DFT results

When a (101̄0) slab of zirconium ruthenium nitride Zr₈Ru₂N₅ in P3̄m1 is calculated with DFT-r2SCAN, the E_vac − EF is 3.45 eV.
When Zr5TlC4Sb in P-6m2 is calculated with DFT-r2SCAN, the crystallographic density Dx is 7.45 g/cc, the E_hull (compound itself excluded from the hull) is 22 meV/atom, the E_coh per atom is 6.63 eV per atom and the Fermi-level density of states is 0.26 per eV per atom.
We ran DFT-r2SCAN on LaWB4 in Pbam and found that its electronic part of the relative permittivity at the r²SCAN level is 27.46.
We ran DFT-r2SCAN on Na2Sn(OH)6 in R-3 and found that its crystallographic density Dx is 3.10 g/cc, its E_hull (compound itself excluded from the hull) is 8 meV/atom and its E_coh per atom is 3.85 eV per atom. Experiment gives it a density of 3.06 g/cm³.
We ran DFT-r2SCAN on K2CdSnO4 in I-4 and found that its net spin moment is 0.00 Bohr magnetons per atom.
When TiIrPt2 in P4/mmm is calculated with DFT-r2SCAN, the volume is 14.7 Å3/atom.
When CsNbSe2 in P63/mmc is calculated with r²SCAN+rVV10, the enthalpy of formation is -1.14 eV per atom.
When the (10-10) surface of 4H-InAs in P63mc is calculated with r²SCAN+rVV10, the surface energy σ is 0.75 J/m². As measured, InAs (F-43m) has a surface energy of 0.43 J/m² (single crystal, (110) face, indentation).
We ran r²SCAN, against HSE06's band edges on interstitial H in CuI in Pnma and found that its donor ionization energy is 2.05 eV, its acceptor level position above Ev is 1.20 eV, its depth of the deepest CTL from the closest band edge is 1.20 eV and its ΔE_form(H_i, q = +1) at the VBM is 1.29 eV.
When Ge2TeSe in P21/m is calculated with DFT-HSE06, the calculated minimum direct band gap is 0.55 eV.
When the barium zirconium oxide BaZrO₃ in I4/mcm is calculated with DFT-r2SCAN, the bulk modulus is 161 GPa.
When Na3Mo3Sb2As in P21/m (no spin) is calculated with r²SCAN+rVV10, the crystallographic density Dx is 5.48 g/cc, the E_coh per atom is 3.60 eV per atom and the Fermi-level density of states is 0.16 per eV per atom.